Relaxed structures from a DFT study of Si on C's site at the Si core of the basal 90° Shockley partial in SiC (P63mc)

They can include metastable forms and reference structures, such as a clean host or a free molecule. Learned potentials proposed many of the starting structures, and made any amorphous part.

The defect in the dipole's cell (C447Si449, charge +2), relaxed in r2SCAN:
896
Lattice="19.5304 -20.1947 -1.4829 17.7455 20.1947 1.5496 0 0 12.3107" pbc="T T T"
C 7.013 -2.979 -0.084
Si 5.337 -2.253 -0.103
C 19.106 -17.968 -0.028
Si 20.909 -17.344 -0.031
C 20.984 -15.451 -0.008
C 15.686 -15.418 -0.007
Si 17.468 -14.795 -0.004
Si 22.779 -14.829 -0.002
C 17.497 -12.905 0.016
C 22.813 -12.925 0.024
Si 15.737 -12.27 0.017
Si 21.042 -12.288 0.022
Si 26.388 -12.324 0.046
C 10.428 -10.412 0.025
C 15.734 -10.395 0.035
C 21.049 -10.392 0.041
Si 13.962 -9.774 0.035
Si 19.27 -9.76 0.041
Si 24.617 -9.757 0.047
C 8.647 -7.95 0.005
Si 10.418 -7.353 0.038
C 31.817 -5.32 0.036
Si 6.936 -4.851 -0.033
Si 28.182 -4.608 0.035
C 33.756 -2.809 0.014
Si 32.001 -2.16 0.011
C 26.396 -10.405 0.052
C 13.938 -7.898 0.052
C 19.245 -7.864 0.06
C 29.981 -7.852 0.06
C 24.611 -7.835 0.06
Si 15.692 -7.256 0.06
Si 21.015 -7.235 0.064
Si 26.396 -7.193 0.06
C 10.411 -5.506 0.061
C 15.64 -5.374 0.084
C 20.959 -5.34 0.084
C 26.378 -5.258 0.07
Si 12.136 -4.817 0.084
Si 17.385 -4.727 0.088
Si 22.723 -4.7 0.091
C 12.082 -2.933 0.13
C 17.271 -2.834 0.11
C 22.589 -2.799 0.133
C 28.17 -2.624 0.059
Si 15.474 -2.218 0.121
Si 20.767 -2.189 0.119
Si 26.21 -2.109 0.106
C 15.252 -0.333 0.149
C 20.566 -0.301 0.135
Si 18.755 0.326 0.126
Si 23.988 0.385 0.14
Si 10.319 -2.407 0.155
C 25.803 -0.233 0.21
Si 13.423 0.279 0.196
C 9.896 -0.574 0.451
C 8.31 -0.558 1.101
C 4.441 -2.875 1.448
Si 7.891 -2.391 1.442
C 2.935 -0.318 1.414
C 29.358 -0.186 1.381
Si 4.764 0.292 1.366
C 4.94 2.183 1.431
Si 6.781 2.765 1.438
Si 18.255 -17.327 1.513
C 23.658 -15.473 1.532
C 18.329 -15.439 1.531
Si 14.838 -14.767 1.537
Si 20.115 -14.81 1.535
Si 7.766 -7.346 1.538
C 7.779 -5.493 1.521
C 30.983 -2.739 1.543
Si 2.721 -2.213 1.452
Si 34.69 -2.187 1.538
C 34.886 -0.289 1.505
Si 36.697 0.336 1.509
Si 31.428 0.434 1.469
C 31.571 2.296 1.517
Si 33.372 2.898 1.523
Si 28.175 3.022 1.518
C 6.821 4.673 1.494
Si 29.947 5.459 1.543
Si 10.434 10.418 1.547
C 15.802 12.31 1.531
C 21.101 12.285 1.533
Si 17.587 12.931 1.528
Si 22.872 12.89 1.535
Si 12.246 12.962 1.533
C 17.648 14.825 1.507
C 22.91 14.765 1.511
Si 14.108 15.481 1.51
Si 19.44 15.452 1.502
C 19.56 17.35 1.472
Si 17.82 17.996 1.475
C 14.853 -12.891 1.554
C 20.15 -12.912 1.557
C 25.487 -12.95 1.577
Si 13.091 -12.263 1.555
Si 18.384 -12.279 1.558
Si 23.712 -12.299 1.567
C 13.086 -10.403 1.569
C 18.386 -10.392 1.576
C 23.723 -10.392 1.583
Si 11.312 -9.801 1.567
Si 16.612 -9.761 1.577
Si 21.941 -9.757 1.582
Si 27.291 -9.759 1.592
C 11.3 -7.943 1.577
C 16.584 -7.874 1.596
C 21.925 -7.85 1.599
C 27.295 -7.825 1.598
Si 13.051 -7.294 1.593
Si 18.347 -7.243 1.601
Si 23.704 -7.216 1.603
Si 29.084 -7.194 1.589
C 13.016 -5.423 1.619
C 18.288 -5.355 1.623
C 23.664 -5.309 1.621
C 29.096 -5.254 1.577
Si 9.541 -4.915 1.602
Si 14.747 -4.751 1.627
Si 20.044 -4.716 1.627
Si 25.445 -4.657 1.624
Si 30.923 -4.668 1.567
Si 29.16 -2.101 1.554
C 10.51 2.083 1.648
C 15.936 2.202 1.647
C 21.251 2.233 1.637
C 26.439 2.371 1.613
Si 12.302 2.767 1.646
Si 17.694 2.84 1.636
Si 22.978 2.894 1.627
C 12.237 4.67 1.603
C 17.613 4.727 1.608
C 22.921 4.767 1.604
C 28.175 4.858 1.551
Si 8.627 5.281 1.561
Si 14.019 5.329 1.601
Si 19.374 5.37 1.603
Si 24.659 5.44 1.592
C 8.635 7.213 1.555
C 13.993 7.236 1.577
C 19.339 7.26 1.581
C 24.643 7.303 1.577
C 29.951 7.321 1.564
Si 12.205 7.856 1.569
Si 17.556 7.881 1.576
Si 22.866 7.901 1.577
Si 28.179 7.931 1.565
C 12.21 9.769 1.551
C 17.551 9.772 1.556
C 22.857 9.769 1.561
Si 15.777 10.406 1.55
Si 21.088 10.4 1.555
Si 26.396 10.386 1.565
C 9.557 -3.086 1.666
C 14.646 -2.859 1.658
C 19.919 -2.821 1.653
C 25.361 -2.741 1.662
Si 12.863 -2.259 1.679
Si 18.111 -2.202 1.652
Si 23.482 -2.167 1.66
C 17.915 -0.316 1.666
C 23.241 -0.274 1.701
Si 16.098 0.31 1.679
Si 21.407 0.346 1.672
Si 26.409 0.569 1.712
C 12.575 -0.378 1.762
Si 10.703 0.185 1.891
Si 7.494 0.206 2.748
C 5.622 -0.36 2.877
C 19.108 -17.967 3.048
Si 20.91 -17.343 3.046
Si 6.936 -4.851 3.045
C 7.013 -2.979 2.994
Si 5.337 -2.253 2.975
C 32.226 -0.258 2.999
Si 2.083 0.322 2.962
Si 34.055 0.358 3.033
Si 29.061 0.598 2.977
C 7.686 2.103 2.968
C 2.245 2.213 2.985
Si 4.061 2.825 2.978
Si 5.932 5.328 3.034
C 14.982 14.84 3.049
C 20.292 14.808 3.045
Si 22.074 15.423 3.041
Si 16.787 15.464 3.044
C 16.907 17.364 3.022
C 20.985 -15.45 3.069
C 15.691 -15.418 3.071
Si 17.47 -14.794 3.074
Si 22.78 -14.828 3.075
C 17.498 -12.905 3.093
C 22.814 -12.922 3.1
Si 15.738 -12.269 3.096
Si 21.043 -12.286 3.099
Si 26.389 -12.321 3.123
C 10.427 -10.412 3.103
C 15.734 -10.394 3.112
C 21.05 -10.39 3.117
C 26.398 -10.401 3.128
Si 13.961 -9.774 3.112
Si 19.271 -9.759 3.118
Si 24.618 -9.754 3.125
C 8.646 -7.949 3.083
C 13.938 -7.898 3.129
C 19.248 -7.862 3.137
C 24.614 -7.833 3.139
C 29.977 -7.837 3.128
Si 10.418 -7.353 3.116
Si 15.692 -7.257 3.138
Si 21.019 -7.233 3.141
Si 26.398 -7.192 3.141
C 10.41 -5.506 3.139
C 31.818 -5.318 3.104
Si 28.191 -4.618 3.121
C 33.742 -2.808 3.075
C 28.187 -2.65 3.098
Si 31.976 -2.16 3.065
C 34.205 2.245 3.058
C 28.986 2.394 3.073
Si 9.545 2.69 3.139
Si 30.786 2.969 3.073
C 9.528 4.623 3.118
C 14.935 4.709 3.146
C 20.276 4.74 3.145
C 25.552 4.829 3.129
C 30.804 4.823 3.085
Si 11.32 5.292 3.132
Si 16.706 5.355 3.141
Si 22.025 5.39 3.14
Si 27.301 5.48 3.096
C 11.311 7.215 3.109
C 16.671 7.252 3.118
C 21.996 7.27 3.119
C 27.295 7.331 3.102
Si 9.53 7.855 3.095
Si 14.884 7.87 3.113
Si 20.217 7.888 3.116
Si 25.518 7.921 3.112
C 9.536 9.778 3.084
C 14.884 9.77 3.092
C 20.208 9.769 3.097
C 25.51 9.776 3.105
Si 13.107 10.409 3.087
Si 18.438 10.405 3.091
Si 23.736 10.391 3.098
C 13.132 12.323 3.071
C 18.46 12.3 3.07
C 23.739 12.261 3.079
Si 14.925 12.94 3.067
Si 20.236 12.92 3.068
C 15.639 -5.375 3.161
C 20.965 -5.338 3.16
C 26.386 -5.263 3.153
Si 12.136 -4.817 3.162
Si 17.384 -4.728 3.165
Si 22.733 -4.698 3.165
C 12.082 -2.933 3.208
C 17.266 -2.835 3.187
C 22.619 -2.798 3.19
Si 10.319 -2.407 3.233
Si 15.471 -2.219 3.199
Si 20.782 -2.191 3.187
Si 26.288 -2.123 3.193
C 15.25 -0.334 3.226
C 20.583 -0.303 3.204
Si 18.763 0.325 3.199
Si 24.047 0.414 3.234
C 13.244 2.17 3.197
C 18.606 2.217 3.177
C 23.878 2.276 3.175
Si 15.015 2.818 3.18
Si 20.352 2.858 3.171
Si 25.578 2.982 3.185
C 26.108 -0.212 3.318
Si 13.422 0.278 3.274
C 9.896 -0.574 3.529
C 8.309 -0.559 4.179
Si 4.764 0.292 4.444
C 4.441 -2.875 4.526
Si 7.891 -2.391 4.52
Si 2.721 -2.213 4.53
C 2.935 -0.318 4.492
C 29.67 -0.211 4.459
C 4.94 2.183 4.508
Si 6.78 2.765 4.516
C 19.564 17.349 4.549
C 18.015 19.893 4.527
Si 18.259 -17.326 4.591
C 23.658 -15.473 4.609
C 18.332 -15.437 4.609
Si 14.842 -14.762 4.615
Si 20.116 -14.809 4.612
C 14.858 -12.886 4.632
C 20.151 -12.912 4.633
Si 13.093 -12.262 4.635
Si 18.385 -12.278 4.635
Si 23.712 -12.299 4.645
C 13.086 -10.401 4.648
Si 11.312 -9.8 4.645
Si 7.766 -7.346 4.616
C 7.779 -5.493 4.599
Si 30.938 -4.677 4.645
C 31.019 -2.765 4.616
Si 34.693 -2.188 4.604
Si 29.227 -2.095 4.573
C 34.888 -0.289 4.573
Si 36.698 0.337 4.582
Si 31.475 0.398 4.556
C 31.594 2.283 4.596
Si 33.379 2.895 4.604
Si 28.16 3.057 4.643
C 6.82 4.673 4.572
C 28.178 4.886 4.626
Si 8.627 5.281 4.638
Si 29.95 5.47 4.631
C 8.635 7.212 4.632
C 29.953 7.329 4.642
Si 12.204 7.857 4.646
Si 28.179 7.931 4.644
C 12.208 9.772 4.627
C 17.552 9.771 4.633
C 22.857 9.768 4.639
Si 10.431 10.424 4.62
Si 15.778 10.405 4.628
Si 21.088 10.4 4.632
Si 26.395 10.386 4.643
C 15.804 12.308 4.608
C 21.101 12.285 4.611
Si 17.589 12.93 4.605
Si 22.872 12.89 4.612
Si 12.246 12.964 4.605
C 17.65 14.824 4.584
C 22.91 14.765 4.589
Si 14.108 15.481 4.583
Si 19.442 15.452 4.579
Si 17.827 17.995 4.551
C 25.487 -12.949 4.654
C 18.386 -10.392 4.653
C 23.724 -10.391 4.66
Si 16.612 -9.761 4.655
Si 21.941 -9.756 4.66
Si 27.291 -9.758 4.671
C 11.3 -7.942 4.655
C 16.584 -7.874 4.673
C 21.926 -7.85 4.677
C 27.297 -7.824 4.678
Si 13.051 -7.294 4.67
Si 18.347 -7.243 4.678
Si 23.705 -7.214 4.681
Si 29.087 -7.194 4.668
C 13.016 -5.423 4.696
C 18.289 -5.355 4.698
C 23.666 -5.307 4.698
C 29.105 -5.256 4.657
Si 9.541 -4.915 4.679
Si 14.747 -4.751 4.705
Si 20.044 -4.716 4.701
Si 25.448 -4.651 4.701
C 9.557 -3.086 4.744
C 14.646 -2.859 4.736
C 19.92 -2.822 4.717
C 25.367 -2.736 4.722
Si 18.112 -2.202 4.723
Si 23.493 -2.168 4.724
C 17.916 -0.316 4.736
Si 21.426 0.346 4.735
C 10.51 2.083 4.725
C 15.936 2.202 4.723
C 21.255 2.232 4.711
C 26.437 2.397 4.722
Si 12.302 2.767 4.723
Si 17.695 2.84 4.71
Si 22.984 2.89 4.721
C 12.237 4.67 4.68
C 17.613 4.727 4.683
C 22.923 4.765 4.681
Si 14.019 5.329 4.678
Si 19.374 5.37 4.679
Si 24.662 5.437 4.673
C 13.993 7.237 4.655
C 19.339 7.26 4.657
C 24.645 7.301 4.653
Si 17.557 7.881 4.653
Si 22.867 7.9 4.654
Si 12.863 -2.259 4.757
C 12.574 -0.378 4.839
C 23.279 -0.278 4.76
Si 16.099 0.31 4.754
Si 10.703 0.185 4.969
Si 26.682 0.569 4.99
Si 7.494 0.206 5.826
Si 28.87 0.599 5.93
C 5.621 -0.36 5.955
Si 2.081 0.322 6.04
C 7.686 2.103 6.045
C 19.109 -17.967 6.127
Si 20.909 -17.344 6.124
C 20.986 -15.451 6.147
C 15.696 -15.414 6.148
Si 6.935 -4.851 6.123
C 7.013 -2.979 6.072
C 33.774 -2.817 6.144
C 28.197 -2.602 6.103
Si 5.336 -2.253 6.053
Si 32.028 -2.161 6.129
C 32.279 -0.264 6.085
Si 34.071 0.355 6.116
C 2.244 2.213 6.062
C 34.217 2.245 6.137
C 29.024 2.431 6.134
Si 4.06 2.825 6.055
Si 30.785 2.971 6.145
Si 5.932 5.328 6.112
C 13.132 12.324 6.145
C 18.459 12.3 6.148
Si 14.925 12.939 6.142
Si 20.236 12.92 6.146
C 14.983 14.838 6.122
C 20.292 14.808 6.123
Si 22.073 15.424 6.119
Si 16.788 15.463 6.119
C 16.91 17.363 6.091
Si 17.472 -14.793 6.152
Si 22.779 -14.829 6.152
C 17.501 -12.903 6.171
C 22.814 -12.924 6.177
Si 15.739 -12.268 6.174
Si 21.042 -12.287 6.176
Si 26.388 -12.323 6.2
C 10.427 -10.411 6.181
C 15.735 -10.393 6.19
C 21.049 -10.392 6.193
C 26.397 -10.405 6.204
Si 13.962 -9.773 6.191
Si 19.27 -9.759 6.196
Si 24.618 -9.755 6.203
C 8.646 -7.949 6.161
C 13.938 -7.898 6.207
C 19.245 -7.863 6.213
C 29.984 -7.855 6.197
C 24.614 -7.832 6.217
Si 10.418 -7.353 6.193
Si 15.692 -7.256 6.215
Si 21.016 -7.234 6.218
Si 26.399 -7.187 6.221
C 10.41 -5.506 6.217
C 15.64 -5.374 6.238
C 20.96 -5.34 6.236
C 31.824 -5.326 6.183
C 26.385 -5.248 6.235
Si 12.136 -4.817 6.239
Si 17.385 -4.727 6.241
Si 22.725 -4.698 6.239
Si 28.194 -4.597 6.192
C 22.595 -2.797 6.244
Si 9.545 2.69 6.216
Si 20.348 2.857 6.246
C 9.528 4.623 6.195
C 14.935 4.709 6.223
C 20.274 4.741 6.22
C 25.546 4.835 6.214
C 30.818 4.832 6.159
Si 11.32 5.292 6.209
Si 16.706 5.354 6.218
Si 22.023 5.392 6.216
Si 27.298 5.48 6.18
C 11.311 7.215 6.187
C 16.672 7.252 6.195
C 21.995 7.273 6.195
C 27.294 7.333 6.182
Si 9.53 7.855 6.171
Si 14.884 7.87 6.19
Si 20.217 7.888 6.193
Si 25.518 7.921 6.19
C 9.536 9.778 6.158
C 14.884 9.77 6.17
C 20.208 9.77 6.174
C 25.51 9.776 6.183
Si 13.108 10.409 6.163
Si 18.438 10.405 6.169
Si 23.736 10.391 6.175
C 23.739 12.261 6.156
C 12.082 -2.933 6.287
C 17.271 -2.835 6.262
Si 10.319 -2.407 6.311
Si 15.474 -2.218 6.275
Si 20.773 -2.19 6.252
Si 26.222 -2.082 6.28
C 15.252 -0.334 6.302
C 20.581 -0.302 6.265
Si 18.763 0.326 6.267
Si 24.052 0.378 6.338
C 13.244 2.17 6.274
C 18.603 2.217 6.25
C 23.868 2.265 6.261
Si 15.016 2.818 6.257
Si 25.566 2.981 6.259
C 25.852 -0.223 6.436
Si 13.423 0.278 6.35
C 9.896 -0.574 6.607
C 8.31 -0.558 7.256
Si 29.363 -1.97 7.482
C 29.678 -0.121 7.454
Si 4.762 0.293 7.522
C 4.44 -2.875 7.604
Si 7.891 -2.391 7.597
Si 2.718 -2.213 7.608
C 2.932 -0.317 7.571
Si 31.457 0.422 7.598
C 4.939 2.183 7.586
Si 6.78 2.765 7.594
C 6.82 4.673 7.649
C 19.561 17.35 7.626
Si 17.822 17.995 7.629
C 18.011 19.893 7.605
Si 18.257 -17.327 7.669
C 23.657 -15.473 7.687
C 18.332 -15.437 7.687
Si 14.838 -14.767 7.689
Si 20.116 -14.81 7.69
C 25.487 -12.951 7.731
C 14.856 -12.889 7.709
C 20.151 -12.912 7.711
Si 13.093 -12.263 7.71
Si 18.386 -12.278 7.713
Si 23.711 -12.302 7.721
C 13.087 -10.402 7.725
C 18.387 -10.392 7.731
C 23.72 -10.397 7.735
Si 11.312 -9.801 7.723
Si 16.612 -9.761 7.733
Si 21.938 -9.76 7.737
Si 27.29 -9.765 7.746
C 11.3 -7.942 7.733
Si 7.766 -7.347 7.693
Si 13.051 -7.294 7.748
Si 29.092 -7.219 7.729
C 7.779 -5.493 7.676
C 29.113 -5.302 7.709
Si 30.935 -4.675 7.716
C 31.073 -2.761 7.659
Si 34.691 -2.187 7.687
C 34.894 -0.289 7.66
Si 36.698 0.336 7.665
C 31.608 2.297 7.667
Si 33.381 2.899 7.679
Si 28.172 3.029 7.701
C 28.179 4.872 7.706
Si 8.627 5.281 7.716
Si 24.655 5.444 7.747
Si 29.95 5.463 7.704
C 8.635 7.213 7.709
C 13.994 7.236 7.732
C 19.339 7.26 7.734
C 24.641 7.307 7.731
C 29.953 7.326 7.719
Si 12.206 7.856 7.724
Si 17.557 7.881 7.731
Si 22.865 7.902 7.731
Si 28.18 7.932 7.722
C 12.211 9.769 7.705
C 17.551 9.771 7.711
C 22.855 9.77 7.716
Si 10.435 10.416 7.694
Si 15.777 10.405 7.706
Si 21.087 10.401 7.71
Si 26.396 10.386 7.721
C 15.802 12.309 7.686
C 21.1 12.285 7.689
Si 17.587 12.931 7.683
Si 22.871 12.89 7.69
Si 12.249 12.959 7.682
C 17.648 14.825 7.662
C 22.909 14.765 7.667
Si 14.114 15.476 7.659
Si 19.44 15.452 7.657
C 16.584 -7.873 7.751
C 21.919 -7.855 7.753
C 27.294 -7.837 7.753
Si 18.347 -7.243 7.756
Si 23.695 -7.223 7.758
C 13.016 -5.423 7.774
C 18.288 -5.354 7.776
C 23.648 -5.319 7.775
Si 9.541 -4.915 7.757
Si 14.748 -4.75 7.782
Si 20.044 -4.715 7.779
Si 25.423 -4.662 7.783
C 9.557 -3.086 7.822
C 14.648 -2.859 7.813
C 19.925 -2.819 7.795
C 25.263 -2.75 7.781
Si 12.864 -2.259 7.835
Si 18.115 -2.201 7.801
Si 23.427 -2.161 7.787
C 17.919 -0.315 7.811
C 23.189 -0.274 7.841
Si 16.101 0.31 7.83
Si 21.394 0.345 7.813
C 10.51 2.083 7.803
C 15.936 2.202 7.8
C 21.238 2.235 7.788
C 26.439 2.38 7.789
Si 12.303 2.767 7.801
Si 17.694 2.84 7.787
Si 22.966 2.896 7.786
C 12.237 4.67 7.758
C 17.613 4.727 7.761
C 22.915 4.772 7.756
Si 14.02 5.329 7.756
Si 19.374 5.37 7.756
C 12.576 -0.378 7.917
Si 10.704 0.185 8.046
Si 26.612 0.532 8.038
Si 7.494 0.206 8.903
C 5.621 -0.36 9.032
Si 28.851 0.516 9.001
C 7.013 -2.979 9.149
Si 5.336 -2.253 9.13
Si 2.078 0.322 9.12
C 7.686 2.103 9.123
C 2.243 2.213 9.142
Si 4.06 2.825 9.134
C 19.104 -17.968 9.207
Si 20.907 -17.344 9.203
C 20.984 -15.451 9.226
C 15.693 -15.416 9.226
Si 17.47 -14.793 9.229
Si 22.779 -14.829 9.231
C 17.5 -12.904 9.249
Si 15.738 -12.27 9.25
C 8.647 -7.95 9.238
Si 6.935 -4.851 9.2
C 33.751 -2.808 9.232
Si 28.103 -2.532 9.216
Si 31.994 -2.145 9.219
C 32.248 -0.25 9.158
Si 34.051 0.357 9.192
C 34.215 2.246 9.215
C 29.015 2.381 9.211
Si 30.776 2.952 9.213
C 30.813 4.82 9.236
Si 5.931 5.328 9.19
Si 27.296 5.478 9.249
Si 9.531 7.854 9.249
C 9.538 9.777 9.236
C 14.884 9.77 9.248
Si 13.107 10.408 9.242
Si 18.437 10.405 9.247
C 13.13 12.324 9.226
C 18.458 12.301 9.226
C 23.739 12.261 9.234
Si 14.924 12.94 9.222
Si 20.235 12.92 9.224
C 14.981 14.84 9.204
C 20.291 14.809 9.201
Si 22.073 15.424 9.197
Si 16.787 15.464 9.199
C 16.908 17.363 9.174
C 22.814 -12.924 9.256
Si 21.042 -12.288 9.255
Si 26.388 -12.325 9.278
C 10.427 -10.413 9.259
C 15.734 -10.394 9.268
C 21.049 -10.393 9.273
C 26.395 -10.407 9.283
Si 13.962 -9.774 9.268
Si 19.27 -9.76 9.274
Si 24.609 -9.767 9.28
C 13.938 -7.898 9.285
C 19.244 -7.864 9.292
C 24.594 -7.858 9.294
C 29.977 -7.846 9.284
Si 10.418 -7.353 9.271
Si 15.693 -7.256 9.293
Si 21.014 -7.236 9.296
Si 26.372 -7.228 9.296
C 10.411 -5.506 9.295
C 15.64 -5.374 9.317
C 20.956 -5.341 9.315
C 26.339 -5.327 9.308
C 31.817 -5.317 9.262
Si 12.136 -4.817 9.317
Si 28.168 -4.792 9.268
Si 17.386 -4.727 9.32
Si 22.72 -4.702 9.319
C 17.273 -2.833 9.341
C 22.594 -2.8 9.343
Si 20.768 -2.187 9.34
C 18.598 2.217 9.331
C 23.838 2.29 9.33
Si 9.545 2.69 9.294
Si 15.016 2.818 9.335
Si 20.342 2.859 9.324
Si 25.553 2.981 9.311
C 9.528 4.623 9.273
C 14.935 4.709 9.301
C 20.272 4.742 9.3
C 25.541 4.837 9.284
Si 11.32 5.291 9.287
Si 16.707 5.354 9.296
Si 22.021 5.393 9.293
C 11.312 7.215 9.265
C 16.672 7.252 9.273
C 21.994 7.273 9.274
C 27.293 7.332 9.258
Si 14.885 7.87 9.268
Si 20.216 7.889 9.271
Si 25.517 7.922 9.267
C 20.207 9.77 9.252
C 25.51 9.777 9.261
Si 23.736 10.391 9.253
C 12.082 -2.933 9.364
Si 10.319 -2.407 9.389
Si 15.476 -2.218 9.353
Si 25.936 -1.997 9.365
C 15.254 -0.333 9.38
C 20.56 -0.3 9.353
Si 13.424 0.279 9.428
Si 18.754 0.326 9.351
Si 23.964 0.414 9.396
C 13.245 2.17 9.352
C 25.719 -0.154 9.497
C 9.896 -0.574 9.685
C 8.31 -0.558 10.334
C 2.934 -0.318 10.648
C 29.685 -0.148 10.611
Si 4.763 0.292 10.599
Si 18.254 -17.327 10.748
C 4.44 -2.875 10.682
Si 7.891 -2.391 10.674
Si 2.719 -2.213 10.686
C 34.869 -0.287 10.746
Si 36.688 0.337 10.746
Si 31.447 0.418 10.689
C 4.94 2.183 10.664
C 31.603 2.294 10.748
Si 6.78 2.765 10.671
Si 28.163 3.036 10.749
C 6.82 4.673 10.727
C 17.647 14.825 10.742
C 22.909 14.765 10.745
Si 14.107 15.483 10.739
Si 19.44 15.453 10.735
C 19.559 17.35 10.706
Si 17.82 17.996 10.709
C 18.007 19.893 10.688
C 23.657 -15.473 10.766
C 18.328 -15.438 10.766
Si 14.836 -14.767 10.765
Si 20.114 -14.81 10.768
C 25.487 -12.951 10.81
C 14.855 -12.89 10.786
C 20.15 -12.913 10.79
Si 13.091 -12.265 10.787
Si 18.384 -12.279 10.791
Si 23.711 -12.303 10.802
C 13.086 -10.403 10.803
C 18.386 -10.393 10.81
C 23.72 -10.398 10.818
Si 11.312 -9.801 10.8
Si 16.612 -9.762 10.811
Si 21.938 -9.761 10.816
Si 27.289 -9.766 10.827
C 11.3 -7.943 10.81
C 16.584 -7.874 10.829
C 21.918 -7.856 10.833
C 27.293 -7.838 10.832
Si 7.766 -7.347 10.771
Si 13.051 -7.294 10.826
Si 18.346 -7.243 10.834
Si 23.694 -7.224 10.835
Si 29.089 -7.219 10.835
C 7.779 -5.493 10.754
C 29.107 -5.3 10.832
Si 9.541 -4.915 10.835
Si 30.932 -4.678 10.803
C 31.07 -2.767 10.803
Si 34.68 -2.186 10.769
C 26.423 2.404 10.848
Si 33.376 2.899 10.754
C 12.237 4.669 10.835
C 17.613 4.727 10.84
C 22.914 4.773 10.839
C 28.178 4.875 10.776
Si 8.627 5.281 10.793
Si 14.02 5.329 10.834
Si 19.373 5.37 10.835
Si 24.656 5.441 10.821
Si 29.949 5.463 10.775
C 8.636 7.212 10.787
C 13.993 7.236 10.81
C 19.339 7.26 10.813
C 24.642 7.305 10.81
C 29.953 7.325 10.796
Si 12.205 7.856 10.802
Si 17.557 7.881 10.809
Si 22.865 7.902 10.81
Si 28.179 7.929 10.798
C 12.21 9.77 10.783
C 17.551 9.772 10.789
C 22.856 9.769 10.794
Si 10.433 10.419 10.776
Si 15.777 10.406 10.784
Si 21.087 10.4 10.788
Si 26.396 10.386 10.799
C 15.801 12.31 10.765
C 21.1 12.285 10.767
Si 17.587 12.932 10.762
Si 22.872 12.89 10.768
Si 12.244 12.964 10.762
C 13.016 -5.423 10.852
C 18.288 -5.355 10.855
C 23.646 -5.32 10.854
Si 14.748 -4.75 10.86
Si 20.043 -4.716 10.859
Si 25.42 -4.669 10.851
C 9.558 -3.087 10.899
C 14.649 -2.858 10.891
C 19.923 -2.819 10.882
C 25.256 -2.757 10.92
Si 12.864 -2.259 10.912
Si 18.113 -2.2 10.883
Si 23.418 -2.165 10.906
Si 29.351 -1.996 10.924
C 17.916 -0.314 10.896
C 23.17 -0.277 10.925
Si 16.099 0.31 10.911
Si 21.378 0.346 10.901
C 10.51 2.083 10.88
C 15.935 2.202 10.879
C 21.236 2.235 10.87
Si 12.303 2.767 10.878
Si 17.693 2.84 10.868
Si 22.962 2.9 10.862
C 12.576 -0.377 10.994
Si 26.588 0.558 11.027
Si 10.704 0.185 11.124
Si 7.495 0.206 11.98
Si 28.792 0.586 12.018
C 5.622 -0.36 12.109
Si 2.08 0.322 12.196
C 7.686 2.103 12.201
C 2.243 2.213 12.219
Si 4.06 2.825 12.211
C 32.206 -0.257 12.263
Si 34.043 0.361 12.286
C 34.204 2.246 12.296
C 29.001 2.407 12.28
Si 30.769 2.962 12.278
C 30.809 4.823 12.312
Si 5.932 5.327 12.268
Si 27.3 5.473 12.325
C 11.311 7.215 12.342
C 27.295 7.327 12.337
Si 9.531 7.854 12.327
Si 14.884 7.87 12.346
Si 20.216 7.889 12.349
Si 25.518 7.919 12.345
C 9.537 9.777 12.316
C 14.883 9.771 12.326
C 20.207 9.77 12.33
C 25.511 9.775 12.339
Si 13.106 10.41 12.32
Si 18.438 10.405 12.324
Si 23.737 10.39 12.331
C 13.128 12.327 12.304
C 18.459 12.3 12.303
C 23.739 12.261 12.312
Si 14.923 12.942 12.3
Si 20.236 12.92 12.301
C 14.978 14.843 12.282
C 20.292 14.808 12.279
Si 22.073 15.424 12.275
Si 16.784 15.465 12.277
C 16.901 17.366 12.254
C 13.244 2.17 12.43
C 18.601 2.217 12.412
C 23.861 2.27 12.404
Si 9.545 2.69 12.371
Si 15.016 2.818 12.414
Si 20.345 2.859 12.405
Si 25.558 2.989 12.368
C 9.528 4.623 12.351
C 14.935 4.709 12.379
C 20.273 4.742 12.38
C 25.545 4.836 12.366
Si 11.32 5.291 12.365
Si 16.706 5.354 12.374
Si 22.022 5.394 12.373
C 16.672 7.252 12.351
C 21.994 7.273 12.353
C 18.01 19.893 13.762
